a single Ir adatom on Ru(0001) under 1.5% of biaxial tension by PBEsol (remark: the same calculation in r2SCAN+rVV10 missed its lab check on metal adatoms) → adsorption energy from the free atom (negative if bound) -7.054 eV
Cu self-adatom on Cu(111) with 25 at.% Ru in the outermost layer by PBEsol (remark: the same calculation in r2SCAN+rVV10 missed its lab check on metal adatoms; the added element's arrangement is assumed) → adsorption energy from the free atom (negative if bound) -3.238 eV
isolated Ru adatom on Mo(110) with 25% In in the top layer by RPBE (remark: the same calculation in r2SCAN+rVV10 missed its lab check on metal adatoms; the added element's arrangement is assumed) → adsorption energy from the free atom (negative if bound) -5.332 eV
Ta/graphene (single adatom) by r2SCAN+rVV10 (remark: this method missed its lab check on metal adatoms) → adsorption energy from the free atom (negative if bound) -1.754 eV
Ni monomer on W(110) by PBEsol (remark: the same calculation in r2SCAN+rVV10 missed its lab check on metal adatoms) → adsorption energy from the free atom (negative if bound) -5.461 eV
single Co adatom on clean TiN(100) by RPBE (remark: the same calculation in r2SCAN+rVV10 missed its lab check on metal adatoms; the program warned about an electronic state; functionals disagree on its spin) → adsorption energy from the free atom (negative if bound) -1.846 eV
single copper adatom on one pseudomorphic layer of Cu on Ir(111) by r2SCAN+rVV10 (remark: this method missed its lab check on metal adatoms; the added element's arrangement is assumed) → adsorption energy from the free atom (negative if bound) -3.419 eV
isolated Co atom on bare Si(100) with tilted surface dimers in p(2×2) order by r2SCAN+rVV10 (remark: this method missed its lab check on metal adatoms; the adatom is metastable, as it's lower once it enters or rearranges the surface; it lies within the top layers, so is no ordinary adatom) → adsorption energy from the free atom (negative if bound) -3.888 eV